We ran DFT (r2SCAN) on orthorhombic ordered Mg$_{0.75}$Cd$_{0.25}$O (Cmmm) and found that its root mean square displacement (RMSD) of O along the crystallographic a axis at 298 K is 0.071 angstrom, its RMS atomic displacement (O, b axis, 298 K) is 0.072 angstrom and its square root of the c-axis mean-square displacement (MSD) of O at 298 K is 0.071 angstrom.

We ran DFT (r2SCAN) on BaMn2O4(O2)2 (Fddd) and found that its root mean square displacement (RMSD) of O along the crystallographic a axis at 298 K is 0.088 angstrom, its RMS atomic displacement (O, b axis, 298 K) is 0.132 angstrom and its square root of the c-axis mean-square displacement (MSD) of O at 298 K is 0.129 angstrom.

When γ-indium sesquiselenide is calculated with r2SCAN+rVV10, the square root of the c-axis mean-square displacement (MSD) of In at 298 K is 0.144 angstrom, the u$_{rms}$,⊥c(In, 298 K) is 0.128 angstrom, the square root of the c-axis mean-square displacement (MSD) of Se at 298 K is 0.131 angstrom and the u$_{rms}$,⊥c(Se, 298 K) is 0.124 angstrom.

We ran r2SCAN+rVV10 on BaInAlTe4 (P4/nbm) and found that its square root of the c-axis mean-square displacement (MSD) of Te at 298 K is 0.120 angstrom and its u$_{rms}$,⊥c(Te, 298 K) is 0.127 angstrom.

We ran DFT (r2SCAN) on trigonal BaPdV$_2$O$_8$ (P$\bar{3}$) and found that its square root of the c-axis mean-square displacement (MSD) of Ba at 298 K is 0.090 angstrom, its u$_{rms}$,⊥c(Ba, 298 K) is 0.116 angstrom, its square root of the c-axis mean-square displacement (MSD) of Pd at 298 K is 0.077 angstrom, its u$_{rms}$,⊥c(Pd, 298 K) is 0.065 angstrom, its square root of the c-axis mean-square displacement (MSD) of V at 298 K is 0.082 angstrom and its u$_{rms}$,⊥c(V, 298 K) is 0.074 angstrom.

We ran DFT (r2SCAN) on orthorhombic Ti$_5$Ge$_4$ (Pnma) and found that its root mean square displacement (RMSD) of Ti along the crystallographic a axis at 298 K is 0.070 angstrom, its RMS atomic displacement (Ti, b axis, 298 K) is 0.069 angstrom, its square root of the c-axis mean-square displacement (MSD) of Ti at 298 K is 0.068 angstrom, its root mean square displacement (RMSD) of Ge along the crystallographic a axis at 298 K is 0.069 angstrom, its RMS atomic displacement (Ge, b axis, 298 K) is 0.069 angstrom and its square root of the c-axis mean-square displacement (MSD) of Ge at 298 K is 0.067 angstrom.

We ran r2SCAN+U on monoclinic Ag$_3$CrF$_7$ (Cm) and found that its root mean square displacement (RMSD) of F along the crystallographic a axis at 298 K is 0.142 angstrom, its RMS atomic displacement (F, b axis, 298 K) is 0.152 angstrom and its square root of the c-axis mean-square displacement (MSD) of F at 298 K is 0.164 angstrom.

We ran DFT (r2SCAN) on orthorhombic CuMnGeS$_4$ (Imma) and found that its root mean square displacement (RMSD) of Ge along the crystallographic a axis at 298 K is 0.100 angstrom, its RMS atomic displacement (Ge, b axis, 298 K) is 0.090 angstrom, its square root of the c-axis mean-square displacement (MSD) of Ge at 298 K is 0.086 angstrom, its root mean square displacement (RMSD) of S along the crystallographic a axis at 298 K is 0.096 angstrom, its RMS atomic displacement (S, b axis, 298 K) is 0.089 angstrom and its square root of the c-axis mean-square displacement (MSD) of S at 298 K is 0.089 angstrom.

When monoclinic yttrium disulfide (YS$_2$) (C2/m) is calculated with DFT (r2SCAN), the root mean square displacement (RMSD) of Y along the crystallographic a axis at 298 K is 0.082 angstrom, the RMS atomic displacement (Y, b axis, 298 K) is 0.088 angstrom, the square root of the c-axis mean-square displacement (MSD) of Y at 298 K is 0.085 angstrom, the root mean square displacement (RMSD) of S along the crystallographic a axis at 298 K is 0.079 angstrom, the RMS atomic displacement (S, b axis, 298 K) is 0.098 angstrom and the square root of the c-axis mean-square displacement (MSD) of S at 298 K is 0.090 angstrom.

We ran DFT (r2SCAN) on orthorhombic CuZnPtO$_4$ (Imma) and found that its root mean square displacement (RMSD) of Cu along the crystallographic a axis at 298 K is 0.074 angstrom, its RMS atomic displacement (Cu, b axis, 298 K) is 0.068 angstrom, its square root of the c-axis mean-square displacement (MSD) of Cu at 298 K is 0.080 angstrom, its root mean square displacement (RMSD) of Zn along the crystallographic a axis at 298 K is 0.081 angstrom, its RMS atomic displacement (Zn, b axis, 298 K) is 0.074 angstrom and its square root of the c-axis mean-square displacement (MSD) of Zn at 298 K is 0.078 angstrom.

When orthorhombic Sr$_3$As$_4$ (Fdd2) is calculated with r2SCAN+rVV10, the root mean square displacement (RMSD) of Sr along the crystallographic a axis at 298 K is 0.104 angstrom, the RMS atomic displacement (Sr, b axis, 298 K) is 0.103 angstrom, the square root of the c-axis mean-square displacement (MSD) of Sr at 298 K is 0.104 angstrom, the root mean square displacement (RMSD) of As along the crystallographic a axis at 298 K is 0.107 angstrom, the RMS atomic displacement (As, b axis, 298 K) is 0.101 angstrom and the square root of the c-axis mean-square displacement (MSD) of As at 298 K is 0.100 angstrom.

When tetragonal BaCu$_2$O$_4$ (I4$_1$/a) is calculated with DFT (r2SCAN), the square root of the c-axis mean-square displacement (MSD) of Ba at 298 K is 0.089 angstrom, the u$_{rms}$,⊥c(Ba, 298 K) is 0.092 angstrom, the square root of the c-axis mean-square displacement (MSD) of Cu at 298 K is 0.064 angstrom, the u$_{rms}$,⊥c(Cu, 298 K) is 0.081 angstrom, the square root of the c-axis mean-square displacement (MSD) of O at 298 K is 0.082 angstrom and the u$_{rms}$,⊥c(O, 298 K) is 0.103 angstrom.